Calculated properties

MgRu(SO4)2 (C2/m, no. 12) by HSEsol -> computed bandgap energy 3.45 eV
In3Se4S (Cm, no. 8) by r2SCAN+rVV10 -> cell volume per atom 25.9 Å3/atom
SrMgTe2 (strontium magnesium telluride) (Pnma, no. 62) by r2SCAN+rVV10 -> modulus of elasticity in shear 20 GPa, Young's modulus (Y) 52 GPa
Mg-Ir-Cu compound Mg2IrCu3 (P63/mmc, no. 194) by r2SCAN -> modulus of elasticity in shear 46 GPa, Young's modulus (Y) 123 GPa
BaTb2Se4 (barium terbium selenide) (Pnma, no. 62) by r2SCAN (remark: 4f moments left out) -> magnetic moment 0.00 Bohr magnetons per atom
Zn2OH(OH) (Cmc21, no. 36), point defect V_Zn[0] by r2SCAN -> change in total supercell magnetisation on introducing a vacancy 0.00 μ_B
Lu5Y6AgO18 (lutetium yttrium silver oxide) (Cm, no. 8) by HSE06 -> computed bandgap energy 2.00 eV
Li2MgSnSe4 (lithium magnesium tin selenide) (Pc, no. 7) by the study of doping limits (r2SCAN+rVV10, against HSE06's band edges) -> n-type doping limit (E_CBM − EF) 0.86 eV, p-type doping limit relative to the valence band maximum 0.88 eV, doping limit (lesser of n-type and p-type) 0.86 eV
Ba10CuB5N12 (C2/m, no. 12), point defect V_Ba[0] by r2SCAN (remark: unsure) -> change in total supercell magnetisation on introducing a vacancy 0.00 μ_B
Na-Pt-Ga compound NaPtGa2 (P-3m1, no. 164) by r2SCAN+rVV10 -> heat of formation -0.49 eV atom⁻¹
LiV2O4 spinel, point defect v_O[0] by r2SCAN -> change in total supercell magnetisation on introducing a vacancy 2.01 μ_B
LiNiSn (P21/m), (10-2) surface, no spin by r2SCAN -> surface energy γ 0.84 J m-2
CoTeSe (P21/c, no. 14) by r2SCAN -> bulk elastic modulus 85 GPa
ZrRh2SnSb2 (zirconium rhodium tin antimonide) (P-4m2, no. 115) by r2SCAN+rVV10 -> magnetic moment 0.00 Bohr magnetons per atom
CoTaTe2 (cobalt tantalum telluride) (P21/c, no. 14) by r2SCAN -> heat of formation -0.31 eV atom⁻¹
AgCu2PSe4 (I-4), (110) surface by r2SCAN+rVV10 -> surface energy γ 0.51 J m-2
BiCuO2 (bismuth copper oxide) (P21/m, no. 11), (100) surface plane, slab: large by the study of adsorption in HSE06 (starting from r2SCAN's structures) -> E_ads of CO (HSE06) -0.96 eV
Sc-V-Re compound Sc2VRe3 (R-3m, no. 166), (10-11) surface plane by r2SCAN -> E_vac − EF 2.98 eV
KCu3S2 (potassium copper sulfide) (Fd-3m, no. 227) by r2SCAN+rVV10 -> crystallographic density Dx 3.98 g/cc, E_hull (compound itself excluded from the hull) 83 meV per atom, E_coh 3.75 eV atom⁻¹; vs expt.: KCu3S2 (CsAg3S2 type, C2/m): density 4.46 g/cm³ (X-ray density, X-ray diffraction)
Ba3AuO4 (barium gold oxide) (Pmma, no. 51), (001) surface plane by r2SCAN -> surface energy γ 0.61 J m-2
V-Tc-Ga compound VTc2Ga (Fm-3m, no. 225), (221) surface plane by r2SCAN+rVV10 -> E_vac − EF 4.45 eV
CsRhPtGe2 (cesium rhodium platinum germanide) (I-4m2, no. 119) by r2SCAN -> cell volume per atom 25.2 Å3/atom
V6WRu (I4/mmm), (110) surface by r2SCAN -> surface energy γ 3.32 J m-2
LiGeB6 (Cmce), interstitial H by the study of a defect (r2SCAN+rVV10, against HSE06's band edges) -> formation energy of the defect with the Fermi level at mid-gap, under growth conditions that favour it 1.82 eV